Simulation summary

crystal, symmetry, theory, calculated minimum vertical band gap [eV]
K1 O6 Sc1 Ti2, Amm2, PBE, 3.207